First-principles data

crystal & space group & functional & result & observed \\
\hline
AlN$_4$Ta$_3$ & Pm$\bar{3}$m & DFT (r2SCAN) & volumetric mass density 12.57 g/cc; ΔE vs. competing phases 570 meV atom⁻¹; crystal binding energy relative to isolated atoms 6.68 eV atom⁻¹; total density of states (TDOS) at E$_F$ 0.44 per eV per atom & - \\
CuN$_2$P & I$\bar{4}$2d & rev-vdW-DF2 & volumetric mass density 5.26 g/cc; ΔE vs. competing phases -14 meV atom⁻¹ & - \\
Cu$_4$Ga$_8$Yb & I4/mmm & DFT (r2SCAN) & volumetric mass density 8.30 g/cc; ΔE vs. competing phases 40 meV atom⁻¹; crystal binding energy relative to isolated atoms 3.31 eV atom⁻¹; total density of states (TDOS) at E$_F$ 0.28 per eV per atom & - \\
GdO$_2$Sc & R$\bar{3}$m & DFT (r2SCAN) & volumetric mass density 5.59 g/cc; ΔE vs. competing phases 100 meV atom⁻¹; crystal binding energy relative to isolated atoms 6.51 eV atom⁻¹ & - \\
O$_8$SeTe$_3$ & P$\bar{1}$ & r²SCAN+rVV10 & volumetric mass density 5.60 g/cc; ΔE vs. competing phases -6 meV atom⁻¹; crystal binding energy relative to isolated atoms 3.79 eV atom⁻¹ & - \\
GeTeZr$_2$ & P6$_3$/mmc & r²SCAN+rVV10 & volumetric mass density 6.79 g/cc; ΔE vs. competing phases 217 meV atom⁻¹; crystal binding energy relative to isolated atoms 5.42 eV atom⁻¹; total density of states (TDOS) at E$_F$ 0.55 per eV per atom & - \\
CsSrBr3 & Pnma & r²SCAN+rVV10 & volumetric mass density 3.84 g/cc; ΔE vs. competing phases 19 meV atom⁻¹; crystal binding energy relative to isolated atoms 3.72 eV atom⁻¹ & - \\
zinc-blende MgSe & F-43m & r²SCAN+rVV10 & volumetric mass density 3.30 g/cc; ΔE vs. competing phases 19 meV atom⁻¹; crystal binding energy relative to isolated atoms 3.71 eV atom⁻¹ & MgSe (phase not stated): cohesive energy 662 kJ/mol (heats of formation); MgSe (rock salt, Fm-3m): density 4.21 g/cm³ \\
GeSb$_3$Zr$_5$ & P6$_3$/mcm & DFT (r2SCAN) & volumetric mass density 7.77 g/cc; ΔE vs. competing phases -21 meV atom⁻¹; crystal binding energy relative to isolated atoms 5.32 eV atom⁻¹; total density of states (TDOS) at E$_F$ 0.49 per eV per atom & - \\
Al$_7$HfInLa$_7$O$_{24}$ & Cm & r²SCANh & volumetric mass density 6.83 g/cc; ΔE vs. competing phases 128 meV atom⁻¹ & - \\
O$_6$Pt$_3$Zn & Cmmm & DFT (r2SCAN) & volumetric mass density 11.04 g/cc; ΔE vs. competing phases -34 meV atom⁻¹; crystal binding energy relative to isolated atoms 4.38 eV atom⁻¹ & - \\
B$_4$LuNb$_2$ & Immm & DFT (r2SCAN) & volumetric mass density 8.55 g/cc; ΔE vs. competing phases 42 meV atom⁻¹; crystal binding energy relative to isolated atoms 6.75 eV atom⁻¹; total density of states (TDOS) at E$_F$ 0.22 per eV per atom & - \\
rhombohedral Bi$_2$Se$_3$ & - & DFT (r2SCAN) & volumetric mass density 7.18 g/cc; ΔE vs. competing phases -74 meV atom⁻¹; crystal binding energy relative to isolated atoms 2.86 eV atom⁻¹ & density 7.51 g/cm³ (298 K), cohesive energy 2.62 eV per atom (heats of formation) \\
MnTi$_2$ & I4/mmm & DFT (r2SCAN) & volumetric mass density 5.66 g/cc; ΔE vs. competing phases 25 meV atom⁻¹; crystal binding energy relative to isolated atoms 4.26 eV atom⁻¹; total density of states (TDOS) at E$_F$ 0.68 per eV per atom & - \\
Bi$_{16}$CrO$_{56}$Sn$_{15}$ & P$\bar{1}$ & DFT (r2SCAN) & volumetric mass density 8.35 g/cc; ΔE vs. competing phases 22 meV atom⁻¹; crystal binding energy relative to isolated atoms 4.44 eV atom⁻¹ & - \\
Ba5SrO6 & C2/m & DFT (r2SCAN) & volumetric mass density 5.85 g/cc; ΔE vs. competing phases 13 meV atom⁻¹; crystal binding energy relative to isolated atoms 5.20 eV atom⁻¹ & - \\
Cr$_2$O$_7$Y$_2$ pyrochlore & - & DFT (r2SCAN) & volumetric mass density 5.33 g/cc; ΔE vs. competing phases 38 meV atom⁻¹; crystal binding energy relative to isolated atoms 6.16 eV atom⁻¹ & - \\
Dy$_3$S$_7$Y$_2$ & C2/m & DFT (r2SCAN) & volumetric mass density 5.40 g/cc; ΔE vs. competing phases 1 meV atom⁻¹; total density of states (TDOS) at E$_F$ 0.11 per eV per atom & - \\
MnPb$_7$Sn$_8$Te$_{16}$ & Cm & DFT (r2SCAN) & volumetric mass density 7.00 g/cc; ΔE vs. competing phases 17 meV atom⁻¹; crystal binding energy relative to isolated atoms 3.04 eV atom⁻¹ & - \\
α-O$_7$V$_2$Zn$_2$ & C2/c & r²SCAN+rVV10 & volumetric mass density 4.05 g/cc; ΔE vs. competing phases 2 meV atom⁻¹; crystal binding energy relative to isolated atoms 5.26 eV atom⁻¹ & - \\
Cu$_2$Pd & I4/mmm & DFT (r2SCAN) & volumetric mass density 10.24 g/cc; ΔE vs. competing phases 14 meV atom⁻¹; crystal binding energy relative to isolated atoms 4.06 eV atom⁻¹; total density of states (TDOS) at E$_F$ 0.26 per eV per atom & - \\
AlCZr$_2$ MAX phase & P6$_3$/mmc & DFT (r2SCAN) & volumetric mass density 5.29 g/cc; ΔE vs. competing phases 47 meV atom⁻¹; crystal binding energy relative to isolated atoms 6.39 eV atom⁻¹; total density of states (TDOS) at E$_F$ 0.29 per eV per atom & density 5.3 g/cm³ (theoretical density from lattice parameters) \\
Al$_5$Mn$_2$Ta & I4/mmm & DFT (r2SCAN) & volumetric mass density 6.09 g/cc; ΔE vs. competing phases 38 meV atom⁻¹; crystal binding energy relative to isolated atoms 4.36 eV atom⁻¹; total density of states (TDOS) at E$_F$ 0.51 per eV per atom & - \\
O$_3$PaTl & Pm$\bar{3}$m & DFT (r2SCAN) & volumetric mass density 9.57 g/cc; ΔE vs. competing phases -44 meV atom⁻¹; crystal binding energy relative to isolated atoms 6.34 eV atom⁻¹ & - \\
NbO$_{12}$Y$_5$Zr & P1 & DFT (r2SCAN) & volumetric mass density 5.42 g/cc; ΔE vs. competing phases -7 meV atom⁻¹; crystal binding energy relative to isolated atoms 7.26 eV atom⁻¹ & - \\
NaIrO2 & R-3m & DFT (r2SCAN) & volumetric mass density 9.26 g/cc; ΔE vs. competing phases 59 meV atom⁻¹; crystal binding energy relative to isolated atoms 4.62 eV atom⁻¹ & - \\
Ni2TiSi & P63/mmc & DFT (r2SCAN) & volumetric mass density 6.50 g/cc; ΔE vs. competing phases 43 meV atom⁻¹; crystal binding energy relative to isolated atoms 5.37 eV atom⁻¹; total density of states (TDOS) at E$_F$ 0.74 per eV per atom & - \\
CdHg$_2$STe$_2$ & Imm2 & r²SCAN+rVV10 & volumetric mass density 7.09 g/cc; ΔE vs. competing phases 61 meV atom⁻¹; crystal binding energy relative to isolated atoms 2.13 eV atom⁻¹ & - \\
Lu$_2$MoO$_6$ & C2/c & DFT (r2SCAN) & volumetric mass density 8.21 g/cc; ΔE vs. competing phases -31 meV atom⁻¹; crystal binding energy relative to isolated atoms 6.65 eV atom⁻¹ & - \\
Bi$_8$Se$_9$ & R$\bar{3}$m & r²SCAN+rVV10 & volumetric mass density 7.82 g/cc; ΔE vs. competing phases 4 meV atom⁻¹; crystal binding energy relative to isolated atoms 3.01 eV atom⁻¹; total density of states (TDOS) at E$_F$ 0.04 per eV per atom & - \\
Ta8Al & I4/mmm & DFT (r2SCAN) & volumetric mass density 15.26 g/cc; ΔE vs. competing phases 57 meV atom⁻¹; crystal binding energy relative to isolated atoms 7.53 eV atom⁻¹; total density of states (TDOS) at E$_F$ 0.98 per eV per atom & - \\
GeNiPdPt & Fmmm & DFT (r2SCAN) & volumetric mass density 13.08 g/cc; ΔE vs. competing phases 57 meV atom⁻¹; crystal binding energy relative to isolated atoms 4.91 eV atom⁻¹; total density of states (TDOS) at E$_F$ 0.23 per eV per atom & - \\